DFT results

With ωB97X-D3(BJ), we obtain for the transition state for gas-phase ligand exchange between HfH3F and SiH4 to give HfH4 and SiH3F (along the singlet reaction coordinate) a magnitude of the imaginary frequency of 141 cm-1, a Hf-Si distance (additional bond between the two reactants) of 3.09 Å, a Hf-Si Mayer bond order (additional bond between the two reactants) of 0.20 and a total Hirshfeld charge on the first reactant's atoms of 0.01 e.
With ωB97X-D3(BJ), we obtain for the transition state of the gas-phase protolysis W(NH2)2F4 + NH3 → W(NH2)3F3 + HF (singlet path) a magnitude of the imaginary frequency of 149 cm-1 and a total Hirshfeld charge on the first reactant's atoms of -0.09 e.
Calculations on the transition state for the gas-phase protolysis reaction SnCl2F2 + HF → SnClF3 + HCl (along the singlet reaction coordinate) with ωB97X-D3(BJ) yield a magnitude of the imaginary frequency of 583 cm-1 and a total Hirshfeld charge on the first reactant's atoms of 0.03 e.
Calculations on the gas-phase oxidative-addition TS for W(CO)5 + HF → WHF(CO)5 (along the singlet reaction coordinate) with ωB97X-D3(BJ) yield a magnitude of the imaginary frequency of 1217 cm-1, a C-H distance (additional bond between the two reactants) of 1.72 Å, a C-H Mayer bond order (additional bond between the two reactants) of 0.18 and a total Hirshfeld charge on the first reactant's atoms of 0.18 e.
With ωB97X-V, we obtain for the transition state for the insertion reaction RuCl2(CO)3 + SiCl2 → Ru(SiCl3)Cl(CO)3 in the gas phase (singlet PES, step 2/2) a magnitude of the imaginary frequency of 116 cm-1 and a total Hirshfeld charge on the first reactant's atoms of -0.01 e.
With ωB97X-D3(BJ), we obtain for the activated complex of the gas-phase oxygen transfer IrCl(CO)2 + N2O → IrOCl(CO)2 + N2 (triplet channel) a magnitude of the imaginary frequency of 651 cm-1, a Ir-N distance (additional bond between the two reactants) of 2.30 Å, a Ir-N Mayer bond order (additional bond between the two reactants) of 0.28, a total Hirshfeld charge on the first reactant's atoms of 0.20 e and a net spin population on the first reactant's atoms of 0.83.
With ωB97X-D3(BJ), we obtain for the transition state of the gas-phase ligand exchange MoOF4 + BCl3 → MoOClF3 + BCl2F (singlet path, step 1 of 2) a magnitude of the imaginary frequency of 172 cm-1 and a total Hirshfeld charge on the first reactant's atoms of 0.10 e.
With ωB97X-D3(BJ), we obtain for the transition state of the gas-phase protolysis MoO2(acac)2 + HN(CH3)2 → MoO2(N(CH3)2)(acac) + Hacac (singlet path; Hacac: acetylacetone (enol), acac: acetylacetonate) a magnitude of the imaginary frequency of 75 cm-1 and a total Hirshfeld charge on the first reactant's atoms of -0.03 e.